Computed values

wurtzite GaN [P63mc], Re on Ga's site, charge +3, spin 1/2, about Cs symmetry, nucleus: Ga with 4 N at 1.91 to 2.09 Å, 3.29 Å from the atom with the most spin by DD-PBE0 on HSE06 geometries (remark: the isotropic part lacks core polarization) => Fermi contact term for ⁶⁹Ga 5.59 MHz, anisotropic part (A∥ − a_iso)/2 of the ⁶⁹Ga hyperfine interaction 0.53 MHz